## bare monoclinic ZrO2(001), ordered monolayer of the sulfonic acid C12H26O3S (R-SO3H → RSO3* + H*, R = dodecyl, H* on a surface anion), 3.73 molecules per nm², 1 per cell
rev-vdW-DF2 results
remark: this kind of calculation missed its lab check; such changes were mostly too negative; the surface may rebuild to a lower form
change in work function on coating (the step in the vacuum level, with no band bending): -0.96 eV

## antipolar orthorhombic (Pbca) HfO2 with Y on 6.25% of the cation sites and compensating vacancies on 1.56% of the O sites, clamped to the polar phase's (111) plane at +2% biaxial strain, in its own lowest orientation, one quasi-random Hf30Y2O63 cell
r2SCAN+rVV10 results
mean Bader charge of Y: 2.26 e
mean Bader charge of Hf: 2.73 e
mean Bader charge of O: -1.37 e

## zinc-blende CdTe in F-43m, Ag on Cd's site next to interstitial H, charge 0, C3v symmetry
DFT (r2SCAN) results
bond length H-Te (at the defect, 64-site cell, one k-point): 1.704 Å
net spin moment: 0 μB

## ferroelectric Pca2_1 HfO2(001) film sandwiched between Ti-terminated TiN(111) electrodes under short-circuit conditions, 8 cation planes thick, rock-salt TiN strained to fit the film, abrupt single-domain model, polarization counted from cubic fluorite, with 1/2 O added and 1/2 H added for each outermost cation at its top interface, polarized toward the top interface
HSE06 band edges on the r2SCAN+rVV10 line-up results
remark: this method missed its lab check
electron barrier (interface that the polarization points away from): 1.53 eV
electron barrier (interface that the polarization points toward): 1.55 eV
hole barrier (interface that the polarization points away from): 4.62 eV
hole barrier (interface that the polarization points toward): 4.59 eV

## Si vacancy near the interface of a HfO2/SiO2 stack on Si(001), on the Si side, 1.7 Å from interface 1 (SiO2 on the top (001) face of Si), site with 4 Si nearest neighbors
TASK results
remark: one site in one model; one charge is only metastable; includes a wider rearrangement of the stack; not converged with the cell's size; the same calculation in HSE06 missed its lab check
transition level above valence band of Si (-1/-2): 1.09 eV

## a-Al2O3 on (-201)-oriented β-Ga2O3, Al atom (bonded to 3 O at 1.75 to 1.77 Å and 1 H at 1.75 Å; bonded to the added H; 0.5 Å into the amorphous Al2O3 from the interface) at an O vacancy with added H (charge +1; 0.9 Å into the amorphous Al2O3 from the interface) in a stack
hybrid DFT (HSE06) results
remark: one small model of the interface; the glass has partly ordered
intrinsic-atomic-orbital (IAO) charge of Al (ground state): 1.27 e

## rhombohedral yttrium oxyfluoride in No. 166, Li at an interstitial site
DD-RSH-CAM results
remark: the carriers may be the host's own; a lower state may be missing; a further charge may be stable; this method missed its lab check
only stable charge: 1 e

## iridium monosilicide in No. 62, interstitial In diffusion, b is the shortest and c the longest lattice vector
optB86b-vdW on r2SCAN geometries results
remark: not checked against measurements
migration barrier (along [010]): 2.16 eV
migration barrier (in all three dimensions): 2.58 eV
solution energy at the highest saddle (against bulk In): 4.90 eV

## Rh(111) with no preadsorbed species, band of the C-H stretch of CH3 bonded to C (mixed with the C-H stretch of CH2 bonded to C and two Rh; the higher in wavenumber of 2 such; one mode per cell) at the reacting site before the step Et* + H* → C2H6 (earlier: C2H6 dissociates at a bond to H), cell area 1.0 nm²
rev-vdW-DF2 results
remark: such values missed their lab check in r2SCAN+rVV10
harmonic wavenumber: 2919 cm-1

## SiH3SiH2SiH2 on Ru/Si-terminated RuSi(110) (CsCl type) with 7.2 Cl/nm² precoverage, surface cell area 0.97 nm²
rev-vdW-DF2 results
remark: this method missed its lab check on clean surfaces; the surface itself rearranges; the layer rearranges into a higher form than its reference, and a lower one may exist; an adsorbate has partly split
change in adsorption energy from the clean surface (positive if weaker): 2.27 eV

## tantalum in No. 229, interstitial Cr diffusion
optB86b-vdW on r2SCAN geometries results
remark: the same calculation in r2SCAN missed its lab check
energy of the highest saddle above the substitutional guest: 3.53 eV

## molybdenum phosphide in No. 187, one Cl atom captured by the Mo monovacancy, Cl adjacent to 2 Mo and 6 P
DFT (r2SCAN) results
vibrational energy ħω of Cl in the fixed host (lowest of three modes): 32 meV
vibrational energy ħω of Cl in the fixed host (middle of three modes): 36 meV
vibrational energy ħω of Cl in the fixed host (highest of three modes): 48 meV

## ditungsten carbide in No. 162, vacancy-mediated Hf diffusion, substitutional on the W site, paired with a W vacancy, chemical potentials limited by the elemental phases or spontaneous vacancy formation, competing compounds neglected
DFT (r2SCAN) results
remark: this method missed its lab check; diffusion in real samples may be far faster
activation energy of diffusion with equilibrium vacancies (W-rich): 4.38 eV
activation energy of diffusion with equilibrium vacancies (C-rich): 4.34 eV

## transition state for the gas-phase protolysis reaction SiCl3NH2 + NH3 → SiCl2(NH2)2 + HCl, along the singlet reaction coordinate
ωB97X-D3(BJ) results
H-Cl distance (forming bond): 1.83 Å
H-Cl Mayer bond order (forming bond): 0.34

## amorphous phase of In-Ga-Zn-O with 5:1:3 cation stoichiometry, Zn atom (bonded to 4 O; 3.37 Å from the defect) at an O vacancy with one H 2.5 Å away (charge -1; as H on metal; the missing O was bonded to 3 In and 1 Zn; the metals nearest to the vacant site are In at 1.6 Å, In at 1.8 Å, Zn at 2.7 Å, In at 2.7 Å and In at 3.3 Å)
LAK on r2SCAN geometries results
remark: such values missed their lab check; a learned potential made the glass; metals trap two of the electrons, and in HSE06 such forms are almost never as stable as charge +1
quadrupole coupling C_Q of ⁶⁷Zn: -6.6 MHz

## the aqueous reaction H2O + Si(OH)3(SiH2F) → SiH3F + Si(OH)4, undissociated molecules at 1 mol/L in pure water, no explicit solvent
DLPNO-CCSD(T)/CBS//B3LYP-D4 plus ωB97M-V/SMD solvation results
remark: checked against only a few measurements
Gibbs energy of reaction at 25 °C: -134.9 kJ/mol